[EAM (force field)] TiTa [Cmmm], -1.5% uniaxial strain along [100]: energy relative to the unstrained structure = 0.819 meV per atom, uniaxial stress (+ tensile, − compressive) = -0.958 GPa
[GGA-PBE] La2NP [No. 166], -0.5% isotropic strain within the (0001) plane: energy relative to the unstrained structure = 0.595 meV per atom, mean in-plane stress σ∥ (positive = tensile) = -0.814 GPa
[r²SCAN] BaLiTeF [No. 129], -1.6% isotropic strain within the (110) plane: energy relative to the unstrained structure = 2.908 meV per atom, mean in-plane stress σ∥ (positive = tensile) = -1.115 GPa
[PET-MAD-S 1.6 (machine-learned potential)] Nb8C3N5 [No. 47], +1% isotropic strain within the (001) plane: energy relative to the unstrained structure = 2.825 meV per atom, mean in-plane stress σ∥ (positive = tensile) = 3.965 GPa